Computed values

clean Rh(111), C atom (in CH3; bonded to 3 H, and to 2 Rh of the surface) of reacted SiMe3Cl (split into C2H6Si (on Rh), CH3 (on Rh) and Cl (on Rh)), 1.01 nm⁻² coverage / RPBE ΔSCF on r2SCAN+rVV10 geometries (remark: its lab check passed, but had no case like this; other products may be lower) / C 1s binding energy (referenced to the Fermi level, calibrated to one measured line) 283.91 eV
beta-silicon nitride, H interstitial adjacent to a C-for-Si substitution, spin-polarized, total moment 1 μB at charge state -2 and 0 μB at charge state -3, not the lowest-energy structure but a metastable one at charge state -3 / HISS (remark: it has rearranged away from the named sites; one charge is never the lowest (negative U); this method missed its lab check) / E(2-/3-) - E$_{VBM}$ 4.98 eV / E$_{CBM}$ - E(2-/3-) 1.65 eV
4H-silicon carbide [P6$_{3}$mc], Si-site vacancy adjacent to a Mg-for-Si substitution, 4H polytype, charge +1, spin 3/2, on the quasi-cubic site of Si and the quasi-cubic site of Si, about C1 symmetry, nucleus: Si with 4 C at 1.84 to 1.89 Å, 1.84 Å from the atom with the most spin / PBEsol on HSE06 geometries (remark: a state with opposed spins is lower; the ground state is unsure) / net spin within the atom's Voronoi cell 0.013 electrons
InRhY [P$\bar{6}$2m] / r²SCAN / unit cell dimension a 7.496 Å / c lattice constant 3.909 Å
gas-phase reaction PMe → P + Me / CCSD(T)//PBE0-D3(BJ) / enthalpy of bond dissociation at 298 K 254.8 kJ/mol
an isolated pair of neutral Co and As atoms, lowest electronic state found, head-on collision, by centre-of-mass energy / scalar-relativistic ωB97M-V (remark: not checked against measurements) / distance of closest approach r$_{0}$ at E = 1000 eV 0.556 Å / distance of closest approach r$_{0}$ at E = 3000 eV 0.3894 Å
*SiH$_{2}$(CH$_{3}$)$_{2}$ → *SiH(CH$_{3}$)$_{2}$ + *H over Cu(111) / optB88-vdW//rev-vdW-DF2 (remark: not checked against measurements) / reaction energy at infinite separation of the adsorbed species -0.33 eV
the gas-phase dissociation SnCl(OEt) → Sn(OEt) + Cl / ωB97M-V//ωB97X-D3(BJ) (remark: not checked against measurements) / bond cleavage energy at 0 K 4.19 eV
wz-Zn$_{0.67}$Mg$_{0.33}$O with Zr and compensating vacancies on 2.08% and 2.08% of the cation lattice sites, respectively, fully relaxed, single Zn$_{30}$Mg$_{16}$ZrO$_{48}$ SQS, single domain / r²SCAN (remark: the same calculation in r2SCAN+rVV10 missed its lab check) / piezoelectric strain constant d$_{33}$ 25.9 pm/V / piezoelectric strain constant d$_{31}$ -10.1 pm/V / piezoelectric strain constant d$_{15}$ -9.1 pm/V / thin-film piezoelectric coefficient d33,f along c, substrate-clamped 11.91 pm/V
amorphous Ta$_{2}$O$_{5}$ surface bearing 4.7 OH groups per nm², reaction RuCp2 → Ru(C5H5)* + C5H5* (RuCp2 = bis(cyclopentadienyl)ruthenium), 1.27 nm² supercell / ωB97M-V//r2SCAN+rVV10 (remark: not checked against measurements; one patch of a glass that a learned potential made; the slab has a lower form) / reaction energy from the separated reactants to the adsorbed products 1.12 eV
CH$_{3}$Cl* dissociation to CH$_{3}$* + Cl* on Ni-terminated δ-Ni$_{2}$Si(100) (cell axes ordered b < a < c) / optB88-vdW//rev-vdW-DF2 (remark: not checked against measurements) / reaction energy at infinite separation of the adsorbed species -1.03 eV
an interstitial O2 molecule in amorphous InGaZnO4 (cooled at 3 K/ps), at a site beside a void where it rests at charge 0 as a triplet O2 molecule, with O bonded to In at 2.58 Å, and O bonded to no metal, Fermi level at the conduction band minimum, against O2 gas / HSE (remark: a learned potential made the glass; not checked against measurements, and a related check on crystals missed; without dispersion; one site in one model) / energy required to form the defect in charge state 0 1.28 eV / energy required to form the defect in charge state -1 0.32 eV / energy required to form the defect in charge state -2 -0.34 eV
amorphous InGaZnO_x (In/Ga/Zn molar ratio 2/2/1), O atom (bonded to 2 In, 1 Ga and 1 Zn; 3.00 Å from the defect) at interstitial H (charge +1; as a hydroxyl; nearest metals Ga at 2.3 Å, Zn at 2.6 Å, Ga at 2.9 Å, In at 3.1 Å and Ga at 3.2 Å) / LAK on r2SCAN geometries (remark: such values missed their lab check; a learned potential made the glass; includes a lasting rearrangement of the glass) / C_Q(¹⁷O) -2.35 MHz
O vacancy with added N near the amorphous Al$_{2}$O$_{3}$/amorphous InGaZnO$_{4}$ interface, 0.2 Å into the a-InGaZnO$_{4}$ from interface 1 / HSE (remark: one site in one model; not checked against measurements) / binding energy E$_{b}$ referenced to an isolated N atom, positive for a bound state, with the defect charge unchanged at +1 3.59 eV / binding energy E$_{b}$ referenced to an isolated N atom, positive for a bound state, with the defect charge unchanged at 0 3.69 eV
the aqueous cleavage of the Zn-O bond of Zn(OH)(H2O)2-OGa(OH)2(H2O) (a cluster model of an oxide of In, Ga, Zn or Sn, such as IGZO or ITO) by F⁻, 3 further explicit waters, etchant at 1 mol/L, a path on which the metal first binds the new group / ωB97M-V/SMD//B3LYP-D4 (remark: this method missed its lab check; the metal has fewer neighbors than in many solids, so may react far more easily than its film; the metal may hold too few waters; ωB97M-V's barriers on metals are below measured ones; forms with a further bridge, which can be much lower, were left out) / free energy of activation ΔG$_{act}$ (25 °C, max. rise from reactants or any prior minimum) 29.5 kJ/mol / per-bond log10 TST rate (rate in s⁻¹) for 1 M etchant at T = 25 °C 7.6
clean NiSi(010) surface (indexed in Pnma with b as the shortest axis), surface Ni atom (bonded to 4 Si, and to S of the adsorbate; 0.2 Å above the adsorbate-free surface's top heavy atom) beside reacted SF6 (split into F3S (on Ni) and 3 × F (on Si)), 0.89 nm⁻² coverage / r2SCAN+rVV10 (remark: the thin slab distorts; the surface is metastable, as it has a lower form; other products may be lower) / shortest Ni–Si bond 2.31 Å / longest Ni–Si bond length 2.44 Å / Ni–S bond length to the adsorbate 1.94 Å
amorphous SiO$_{2}$ surface bearing 4.1 OH groups per nm², trimethylaluminium adsorbed on a full inhibitor layer of (dimethylamino)trimethylsilane (bound by SiMe3(NMe2) + H* → SiC3H9* + C2H7N; 2.8 per nm²), less one molecule per cell,, 1.45 nm² surface unit cell, gas-phase pressure of 10 Pa / transition-state theory on r2SCAN+rVV10 (remark: not checked against measurements; one patch of a glass that a learned potential made; the slab has a lower form; with estimated vibrations) / log10 of the equilibrium fractional coverage of the molecular (non-dissociated) precursor state at 250 °C, ignoring its reactions -6.0
(311)-oriented platinum dialuminide surface [Fm$\bar{3}$m], outer planes as cut: Al/Pt/Al/Al at depths of 0.0/0.4/0.9/1.8 Å / rev-vdW-DF2 (remark: not checked against measurements; the surface reconstructs far from this termination) / vacuum work function 4.46 eV
monoclinic hafnia, Tc-for-Hf substitution, total magnetization (μB): 2 for q = -1, 1 for q = -2 / HSE (remark: the host also self-traps holes; such energies were too low in their lab check) / vertical emission energy for recombination of a valence band hole with the defect in charge state -2 4.02 eV / E$_{opt}$ (vertical), hole photoionization to the valence band from charge -1 5.71 eV
nickel monoaluminide [Pm$\bar{3}$m] / RPBE (remark: not checked against measurements) / Schottky disorder energy per formula unit, well-separated vacancies 2.16 eV / formation energy of a well-separated antisite pair 2.59 eV / formation energy of an Ni Frenkel pair (isolated vacancy and interstitial) 4.21 eV / formation energy of an Al Frenkel pair (isolated vacancy and interstitial) 6.76 eV
bare Co(0001), (cyclopentadienyl)tris(dimethylamido)hafnium adsorbed, 0.84 nm² cell, gas at 10 Pa / transition-state theory on rev-vdW-DF2//r2SCAN+rVV10 (remark: this method missed its lab check on desorption; crowded by its periodic images) / log10 of the equilibrium fractional coverage of the molecular (non-dissociated) precursor state at 250 °C, ignoring its reactions -4.4
SiF$_{2}$Br⁺ + I dissociation pathway of isolated SiF$_{2}$BrI⁺ / ωB97M-V//ωB97X-D3(BJ) (remark: not checked against measurements) / reaction energy for dissociation at 0 K 1.39 eV
NH$_{3}$(ads) on Ir(111) (1.9 CH3C5H4/nm² preadsorbed), surface cell area 1.61 nm² / rev-vdW-DF2 / net QTAIM charge on the adsorbate 0.18 e / work-function difference between the surface with and without the adsorbate -0.35 eV / upper end of the adsorbate's harmonic vibrational spectrum 3432 cm-1
the gas-phase dissociative ionization e⁻ + MoMeCl → MoMe + Cl⁺ + 2 e⁻ / CCSD(T)//ωB97X-D3(BJ) (remark: not checked against measurements) / thermochemical reaction threshold ΔE(0 K) 16.90 eV
gaseous SbCl3(OH2), name: aquatrichloroantimony / ωB97M-V//ωB97X-D3(BJ) / ΔE$_{relax}$ (cation, neutral geometry → cation geometry) -0.62 eV / energy change on geometry relaxation after vertical electron attachment to the neutral (anion breaks into loosely associated fragments) -1.70 eV
neutral Mg atom interacting with a neutral Al atom in vacuum, lowest-energy electronic solution found, vs. two non-interacting atoms / scalar-relativistic r2SCAN (remark: not checked against measurements) / interaction energy ΔE$_{int}$ at 0.1 Å 11597.5 eV / interaction energy ΔE$_{int}$ at 0.125 Å 8145.6 eV / interaction energy ΔE$_{int}$ at 0.15 Å 6019.2 eV / interaction energy ΔE$_{int}$ at 0.2 Å 3579.1 eV / interaction energy ΔE$_{int}$ at 0.25 Å 2263.0 eV / interaction energy ΔE$_{int}$ at 0.3 Å 1499.8 eV
gaseous BCl(NH2)2, name: diaminochloroborane / ωB97M-V//ωB97X-D3(BJ) (remark: not checked against measurements) / adiabatic IE 9.63 eV
N/Ti-terminated TiN(100) with adsorbed CH$_{3}$CH$_{2}$CH$_{2}$C / RPBE//rev-vdW-DF2 (remark: the same calculation in rev-vdW-DF2 missed its lab check) / E$_{f}$ (vs. CH$_{4}$(g), H$_{2}$(g)) 5.32 eV
CH$_{3}$CC* → CH$_{2}$CC* + H* on the Al-terminated RuAl(100) surface / RPBE//rev-vdW-DF2 (remark: not checked against measurements) / reaction energy at infinite separation of the adsorbed species 0.36 eV
dizirconium silicide [I4/mcm], Cl interstitial / RPBE (remark: not checked against measurements) / E$_{f}$ − E$_{f}$,min for Cl sites, Zr-rich limit bounded by zero native defect formation energy 3.79 eV / E$_{f}$ − E$_{f}$,min for Cl sites, Si-rich limit bounded by zero native defect formation energy 0.89 eV / defect formation energy relative to the lowest-energy Cl site, with chemical potentials halfway between their extremes 1.95 eV
reaction Rh(acac)(CO)2* → Rh(acac)(CO)* + CO* on Si-terminated MnP-type RhSi(011) (axes b < a < c), acac: acetylacetonate / harmonic transition-state theory on r2SCAN+rVV10//rev-vdW-DF2 (remark: the same calculation in rev-vdW-DF2 missed its lab check on barriers; a lower path, on which other bonds change too, may exist) / log10(k$_{1}$/s⁻¹), forward step, T = 200 °C 2.6 / log10(k$_{1}$/s⁻¹), forward step, T = 300 °C 4.4 / log10(k$_{1}$/s⁻¹), forward step, T = 400 °C 5.8 / log10 of the backward rate constant in site⁻¹ s⁻¹ at 300 °C and unit coverages 2.1 / log10 of the reactive sticking probability at 300 °C 0.0
MoSi2 [I4/mmm], dissolved Ge, rich limits set by the pure elements or spontaneous vacancies, ignoring other compounds / r²SCAN (remark: not checked against measurements; may not be converged with the cell's size; a lower, disordered structure isn't counted; this route is in doubt) / activation energy for interstitial diffusion at equilibrium under Mo-rich conditions, referenced to the most stable site 6.89 eV / activation energy for interstitial diffusion at equilibrium under Si-rich conditions, referenced to the most stable site 6.19 eV